DFT results

cubic double perovskite Sr₂AlSbO₆ (under uniaxial strain of +2.25% in the [110] direction, other dimensions fixed) was studied in PBE+D4, where its electron effective mass equals 0.24 m₀.